Computed values

We ran r2SCAN on an O atom (bonded to 2 In and 1 Zn; 3.93 Å from the defect) at an O vacancy holding one H (charge +1; as H on metal; the missing O was bonded to 1 In, 1 Ga and 1 Zn; nearest metals Zn at 1.9 Å, In at 2.1 Å, Ga at 2.7 Å, Zn at 3.4 Å and Zn at 3.4 Å) in low-density amorphous structure of InGaZnO4 at 5.53 grams per cubic centimetre (remark: such values missed their lab check; a learned potential made the glass; includes a lasting rearrangement of the glass; the sign means little, as η is near 1) and found that its ¹⁷O quadrupolar coupling constant C_Q is -4.02 MHz and its η (EFG) is 0.93.